DFT results

Calculations on Sc3RhCo2 (P4/mmm, #123) with DFT-HSE06 (remark: doubtful: it includes the strain energy of another functional's geometry) yield a formation energy of -0.74 eV atom⁻¹.

With DFT-r2SCAN, we obtain for Nb4Ir5 (I4/mmm, #139) (remark: doubtful: the cell's symmetry or starting geometry may have kept it from a lower structure) a formation energy of -0.55 eV atom⁻¹.

Calculations on Zr2RuOsFe2Sn2 (P-42m) with DFT-r2SCAN yield a formation energy of -0.24 eV atom⁻¹.

With DFT-HSE06, we obtain for HfCuSiAs (P4/nmm, #129) (remark: doubtful: it includes the strain energy of another functional's geometry) a formation energy of -0.64 eV atom⁻¹.

With DFT-PBEsol, we obtain for Sr2TaNO3 (Cmcm, #63) a formation energy of -2.64 eV atom⁻¹.

Calculations on LaY4Al2 (R-3m) with DFT-HSE06 (remark: doubtful: it includes the strain energy of another functional's geometry) yield a formation energy of -0.27 eV atom⁻¹.

With PET-OMat-S+D3(BJ) (machine-learned potential), we obtain for Sb3As5Se12 (Pm, #6) a formation energy of -0.15 eV atom⁻¹.

Calculations on Ti3Ag (P4/nmm, #129) with DFT-HSE06 (remark: doubtful: it includes the strain energy of another functional's geometry) yield a formation energy of 0.04 eV atom⁻¹.

With PET-OMat-S (machine-learned potential), we obtain for Ca2Zn3Ge (Pmc21) a formation energy of -0.41 eV atom⁻¹.

Calculations on BaMgAsH (P3m1, #156) with DFT-HSE06 yield a formation energy of -0.94 eV atom⁻¹.

Calculations on BaSe3 (barium triselenide) (Cmcm, #63) with PET-OMat-S (machine-learned potential) yield a formation energy of -0.99 eV atom⁻¹.

Calculations on Co3In2O8 (C2/m) with DFT (LDA) (remark: doubtful: it includes the strain energy of another functional's geometry) yield a formation energy of -1.61 eV atom⁻¹.

With r2SCAN+rVV10, we obtain for Rh3NiGa2 (P-3m1, #164) (remark: doubtful: it includes the strain energy of another functional's geometry) a formation energy of -0.55 eV atom⁻¹.

Calculations on Fe3CoN4 (P-43m, #215) with PET-OMat-S (machine-learned potential) yield a formation energy of -0.16 eV atom⁻¹.

With DFT-r2SCAN, we obtain for MoMn2Ga (Fm-3m, #225) (remark: doubtful) a formation energy of -0.09 eV atom⁻¹.

With DFT-r2SCAN, we obtain for Zr3Pt3ZnGa2 (Amm2, #38) a formation energy of -1.03 eV atom⁻¹.